A-La2O3, defect pair of Ge at the La position and interstitial O, charge-state-specific ground-state geometry; hybrid DFT (HSE06) (remark: not checked against measurements); lowest principal value of the defect elastic dipole, q = -1, Fermi energy at the valence-band maximum (expansion positive): 1.4 eV; P_2 (principal elastic dipole components ordered P_1 ≤ P_2 ≤ P_3, positive = expansive), q = -1, E_F = E_VBM: 2.0 eV; largest principal elastic dipole component, q = -1, Fermi level referenced to and set at the VBM (positive sign for lattice dilation): 9.3 eV
α-cristobalite SiO2(101) with a single-silanol surface concentration of 4.9 × 10¹⁴ cm⁻², reaction Y-O-H* + SiMe3(NMe2) → Y-O-SiMe3* + HNMe2 (next cycle's ligand exchange; following O-H* + YCp3 → O-Y(C5H5)2* + CpH and then O-Y(C5H5)2* + H2O → O-Y(C5H5)(OH)* + CpH and then O-Y(C5H5)(OH)* + H2O → O-Y(OH)2* + CpH; the grafted Y is bonded to three O and one OH of the surface), lateral cell size 1.63 nm²; r²SCAN+rVV10 (remark: this method missed its lab check on barriers; a barrierless path may exist; a surface group had already gained or lost an atom, unlike in the equation; the reference surface relaxed to a lower form; the starting fragment isn't quite the equation's); reaction barrier with respect to the adsorbed initial state: 1.35 eV; E(TS) − E(separated reactants): 0.48 eV; reverse barrier height measured from the adsorbed product state: 1.81 eV; overall activation energy (maximum energy increase from any state to any later state, including desorption): 1.35 eV
Si4O5N2/Si(001), Si dangling bond (backed by three Si, a model of the Pb1 centre) near the interface, 1.0 Å into the Si from interface 2, total charge +1, reaction: Si-H → H in one of that atom's back bonds; DFT (r2SCAN) (remark: one path at one site in one model; the bonds that change differ from those named; the same calculation in HSE06 missed its lab check); activation energy for the reverse reaction, E_a,r: 0.40 eV
near-interface carbon interstitial in Al2O3/4H-SiC(0001), depth 3.1 Å in the amorphous Al2O3 from interface 1 with the Si-face (0001) 4H-SiC, bonds to 1 Al and 2 O when charged +2, to 4 Al when charged -4; TASK (remark: one site in one model; includes a wider rearrangement of the stack; the defect moves or rebonds away from this site; its depth differs with its charge; the same calculation in HSE06 missed its lab check); effective correlation energy U for defect charge q = -2: -0.73 eV
transition state for diffusion of Cl into the Al-terminated γ-TiAl(110) surface, indices of the four-atom cell, 1.5 Cl atoms/nm², between its most stable site up to 2.15 Å deep and that 2.15 to 5 Å deep; rev-vdW-DF2 (remark: the saddle leads to a state with a displaced host atom); largest shift in a host atom's position: 0.82 Å; elastic energy of the host crystal: 3.22 eV
OH-terminated amorphous Ta2O5 (4.7 OH nm⁻²), N atom (in C4H13N2OTi; bonded to 2 C and Ti, and to Ta of the surface) of the adsorbed product of the step O-Ti(NMe2)3* + H2O → O-Ti(NMe2)2(OH)* + HNMe2 (earlier: Ti(NMe2)4 binds at O-H and loses NMe2 as HNMe2), adsorption density 0.79 nm⁻²; HSE06 ΔSCF on r²SCAN+rVV10 geometries (remark: not checked against measurements; one small patch, and a learned potential made the glass; the surface is metastable, as it has a lower form; the product may have lower forms); shift in nitrogen 1s binding energy from that of nitrogen bonded to 2 C and Ti in gaseous tetrakis(dimethylamino)titanium: -0.17 eV
Sb in place of one Ti atom 1.3 Å below the Si-terminated C49-TiSi2(021) surface, axes a < c < b, Sb relaxes off the site; r²SCAN+rVV10 on rescaled rev-vdW-DF2 geometries (remark: the same calculation in rev-vdW-DF2 missed its lab check on pure metals; the real surface would probably be partly covered by its own adatoms; reference state: metastable, as a structure with a displaced host atom lies over 1 eV lower); E_seg (vs. equivalent site 4.5 Å deep, negative when this site is preferred): -3.61 eV
ZnF2(110) plus one ZnF2 unit, ligand transfer F* + SiCl2(CH3)2 → Cl* + SiFCl(CH3)2, which hands Cl to the added Zn atom (originally bonded to 5 F), A = 1.65 nm² per surface cell; r²SCAN+rVV10; ΔE_ZPE for the barrier measured from the adsorbed state: 0.01 eV; ΔZPE of the transition state relative to the separated reactants: 0.03 eV; ZPE correction to the adsorption energy before reaction: 0.02 eV
orthorhombic (Pca2_1) HfO2(001) ferroelectric capacitor with W(110) electrodes at zero bias, 8 cation planes thick, bcc W strained to fit the film, abrupt single-domain model, polarization counted from cubic fluorite, with 1 O removed for each outermost cation at its top interface, polarized away from the top interface; TASK on r²SCAN+rVV10 geometries (remark: not checked against measurements); out-of-plane electric field in the film (negative when opposite to the polarization): 4.1 MV/cm
(001)-oriented SrTiO3/LaScO3 perovskite superlattice, period of 1 and 1 cation planes, no applied stress, Pc, pseudocubic lattice vectors with a ≤ b; r²SCAN+rVV10 (remark: not checked against measurements); lattice parameter a: 3.982 Å; b: 3.982 Å; unit cell parameter c: 3.970 Å; V_f.u.: 62.96 Å³; average bond angle at anions shared by neighboring octahedra: 158.1 degrees; largest cell-angle deviation Δθ_max from 90°: 0.1 degrees
gaseous AlMe(tBu), name: (tert-butyl)(methyl)aluminium; binary-encounter-Bethe (BEB) theory on Hartree-Fock orbitals with an ωB97M-V threshold (remark: this method missed its lab check); σ_max (total electron-impact ionization): 17.5 Å²
TaN(001)/a-Al2O3/TaN(001) MIM structure, O atom (bonded to 3 Al at 1.74 to 1.79 Å; 4.7 Å into the amorphous Al2O3 from the electrode's outer plane) in a stack; LAK ΔSCF on r²SCAN geometries (remark: atoms' shifts narrowly missed their lab check; one small model of the interface; the stack has a lower, rebuilt form; the oxide's binding energies are probably too high); O 1s CEBE (zero at E_F, scale calibrated to one measured line): 533.18 eV
Ir(111) (clean surface), Cl atom (in Cl4W; bonded to W, and to Ir of the surface; one of 3 alike) of the adsorbed product of the step WCl5 → WCl4* + Cl*, adsorption density 0.98 nm⁻²; r²SCAN ΔSCF on r²SCAN+rVV10 geometries (remark: not checked against measurements; the product may have lower forms); Cl 2p3/2 BE shift (after adding the work function of the surface without adsorbates, reference: Cl attached to H in HCl vapor): -3.27 eV; Cl 2p3/2 BE shift, initial-state part (adsorbate-free surface WF added, reference: Cl bonded to H in gas-phase HCl): 1.09 eV; electronic relaxation part of the work-function-corrected chlorine 2p3/2 XPS shift vs. Cl attached to H in HCl vapour (Φ of the adsorbate-free surface added): -4.36 eV
a-Ga-Zn-O (cation ratio Ga:Zn = 1:5), O atom (neighbours Zn at 1.78 Å (which has 3 O), Zn at 1.91 Å (4 O), Zn at 1.91 Å (4 O); 3.05 Å from the defect) at an O vacancy holding one H (charge +1; as H on metal; the missing O was bonded to 1 Ga and 2 Zn; nearest metals Ga at 1.8 Å, Zn at 1.9 Å, Zn at 2.4 Å, Zn at 3.3 Å and Zn at 3.6 Å); DFT (r2SCAN) (remark: not checked against measurements; a learned potential made the glass; without the cell's charged background, about 0.2 eV higher per unit of positive charge; with the core hole its sign may differ); O 1s binding energy shift in the initial-state approximation, relative to the O mean in the pristine film: -0.26 eV; O 1s BE shift (initial state only, same atom, defective minus pristine): 0.60 eV
Al/Al(111), single adatom at a B-type step with alternating Al and Ta edge atoms; transition-state theory on r²SCAN+rVV10 (remark: this method missed its lab check on barriers; the added element's arrangement is assumed; the prefactor is assumed, and may be tenfold off; only a scale, as the barrier is under 3 kT); interlayer mass-transport rate per path, exchange mechanism, downward, at 250 °C: 1.9e+11 s⁻¹; interlayer mass-transport rate per path, exchange mechanism, downward, at 400 °C: 3.4e+11 s⁻¹
N-vacancy defect near the interface between HfO2 and GaN(0001), 4.1 Å into the GaN from interface 1, the Ga face, (0001), of GaN against HfO2, at a site bonded to 4 Ga, Fermi level at the VBM of GaN, against N2 molecules; DFT (r2SCAN) (remark: one site in one model; not checked against measurements); defect formation energy E_f for q = +3: 1.77 eV; defect formation energy E_f for q = +2: 1.84 eV; defect formation energy E_f for q = +1: 1.82 eV; defect formation energy E_f for q = 0: 4.18 eV; defect formation energy E_f for q = -1: 6.62 eV
the reaction SiCl4* → SiCl3* + Cl* on Si-terminated MnP-type RhSi(011) (axes b < a < c) precovered with 12.6 Si per nm², 1.58 nm² cell; rev-vdW-DF2 (remark: this method missed its lab check on clean surfaces' barriers; the search may have missed a lower arrangement of the layer; the saddle is mainly another motion than the bond's breaking; it binds differently on the clean surface); TS energy shift, covered minus clean surface, gas-referenced: -0.42 eV
amorphous mixed oxide of indium, gallium and zinc in the atomic proportions 3:1:2, In atom (neighbours O at 2.10, 2.14, 2.17, 2.25 and 2.33 Å; H at 1.90 Å; nearest metal In at 3.05 Å; 1.9 Å from the defect) at interstitial H (charge -1; as H on metal; nearest metals In at 1.9 Å, In at 2.0 Å, Zn at 2.3 Å, Zn at 2.8 Å and In at 3.2 Å); r²SCAN ΔSCF (remark: not checked against measurements; a learned potential made the glass; usually not the lowest form at this charge; without the cell's charged background, about 0.2 eV higher per unit of positive charge); In 3d binding energy relative to the average for indium in the defect-free film: -0.03 eV
amorphous In-Ga-Zn oxide (In:Ga:Zn = 3:2:1), In atom (bonded to 5 O at 2.08 to 2.25 Å), defect-free, quenched sample 7; HSE06 on r²SCAN geometries (remark: such values missed their lab check, which had only other elements; a learned potential made the glass); nuclear quadrupole interaction constant C_Q(¹¹⁵In): 224 MHz
α-Al2O3, Mn at the Al position, charge -1, spin 5/2, about C3 symmetry, nucleus: Al with 6 O at 1.85 to 1.99 Å, 3.41 Å from the atom with the most spin, mean of 3 alike; hybrid DFT (HSE06) (remark: the isotropic part lacks core polarization); principal ²⁷Al hyperfine coupling of smallest magnitude: 0.96 MHz; principal ²⁷Al hyperfine coupling of second-largest magnitude: 1.06 MHz; principal ²⁷Al hyperfine coupling of largest magnitude: 2.70 MHz
O4SiZr [#141], defect pair of La at the Zr position and interstitial H, charge -1, spin 1/2, about C1 symmetry, nucleus: Si with 4 O at 1.59 to 1.68 Å, 3.94 Å from the atom with the most spin; hybrid DFT (HSE06) (remark: this charge is never the stable one); spin density integrated over the atom's Voronoi cell: 0.001 electrons; s contribution to the site's PAW-sphere spin magnetisation: 0.001 electrons; l = 1 component of the spin population in the atom's PAW sphere: 0.001 electrons
a-In-Ga-O (cation ratio In:Ga = 2:1), Ga atom (bonded to 5 O; 3.69 Å from the defect) at an O vacancy (charge +2; the missing O was bonded to 2 In and 1 Ga; nearest metals Ga at 2.0 Å, In at 2.3 Å, In at 2.6 Å, Ga at 2.9 Å and Ga at 3.7 Å); LAK on r²SCAN geometries (remark: such values missed their lab check; a learned potential made the glass); C_Q (e²qQ/h) of ⁷¹Ga: -8.1 MHz
CaF2(111) surface, reaction Ca* + F* + CH3OH(g) → Ca(OCH3)* + HF(g) at a top Ca atom (originally bonded to 7 F), A = 1.52 nm² per surface cell; RPBE//r²SCAN+rVV10 (remark: not checked against measurements); ΔE_uptake of the ligand: 0.89 eV
In-Mg-Zn-O in the amorphous phase, cation composition In:Mg:Zn = 3:1:2; DFT (r2SCAN) (remark: a learned potential made the glass; not checked against measurements); average Bader charge on In atoms: 1.91 e; average Bader charge on Mg atoms: 1.75 e; average Bader charge on Zn atoms: 1.28 e; average Bader charge on O atoms: -1.34 e